Calculated properties

crystal & symmetry & case & theory & remark & result \\
\hline
O–H bond scission in adsorbed OH on Ir(111) with an O precoverage of 5.8 × 10^14 cm⁻² & - & A = 1.03 nm² & optB88-vdW//rev-vdW-DF2 & not checked against measurements & energy of reaction with all species adsorbed separately 0.23 eV \\
unsupported (011) nanosheet comprising 8 cationic layers of m-ZrO2 (P21/c) & - & each surface carrying 3 added H2O per 38 Å² & one-shot HSE06 on r2SCAN+rVV10 orbitals and geometries & not checked against measurements; sensitive to the arrangement of H; the k-mesh can miss a band edge & mean electron affinity χ of the two faces, referenced to the bulk conduction band minimum 1.40 eV \\
Me2S adsorbed on bare Cu(111) & - & 1.14 intact molecules per nm² & r2SCAN+rVV10 & - & shortest bond from adsorbate S to surface Cu 2.30 Å \\
ordered Hf0.5Zr0.5O2 & P-1 & Ta interstitial, ordered phase of the alloy & r²SCAN & - & Bader charge on Ta for defect charge state q = +5 2.84 e; Bader charge on Ta for defect charge state q = +4 2.58 e; Bader charge on Ta for defect charge state q = +2 1.97 e; Bader charge on Ta for defect charge state q = +1 1.69 e \\
gas-phase reaction HfCpCl3 + Si(NH2)(OSiH3)3 → Hf(NHSi(OSiH3)3)Cl3 + CpH & - & second reactant: a molecular model of an amino group on oxide; surface modeled: silicon oxynitride & ωB97X-D3(BJ) & - & reacting Hf-C bond length in reactant 1 2.47 Å; BO_Mayer(Hf–C) of the reacting bond in reactant 1 1.82; Hirshfeld stockholder charge of the first reactant's hafnium atom 0.56 e; r(H-N) for the reacting bond of reactant 2 1.01 Å; second-reactant Mayer bond order for the H–N bond that undergoes reaction 0.93 \\
Al on Hf's site in a stack of orthorhombic Hf0.5Zr0.5O2 between TiN(111) electrodes with 5.6 more O per nm² & - & 7.8 Å from the electrode's outer plane at interface 1, in the orthorhombic Hf0.5Zr0.5O2, at a site bonded to 7 O, 6.3×10¹³ per cm² & HSE06 & one site in one model; run without spin & stable charge state for EF at the electrode Fermi level -1 e; number of electrons transferred from the defect to the electrode (Bader) -0.43; length of the shortest bond formed by the Al atom, with O 1.88 Å; Bader charge on Al 2.59 e \\
the aqueous cleavage of the Si-O bond of Si(CH3)2F-OSiH3 (a cluster model of a low-k organosilicate) by H3PO4 & - & 3 further explicit waters, etchant at 1 mol/L, associative path & PBE0-D3(BJ)/SMD//B3LYP-D4 & this method missed its lab check & Gibbs free energy of activation ΔG‡ at 25 °C for the greatest climb from the reactants or any previously reached minimum 82.4 kJ/mol; log10 of the Eyring rate constant per bond (s⁻¹) at 25 °C and 1 M etchant -1.6 \\
AlN (wurtzite), Hf content 6.25% of cation sites, compensating cation vacancies 2.08% of cation sites & - & (0001) film, +3% biaxial strain, one Al44Hf3N48 SQS, single-domain & LDA & the same calculation in r2SCAN+rVV10 missed its lab check & piezoelectric charge constant d33,f of a clamped film, perpendicular to the film plane 13.77 pm/V \\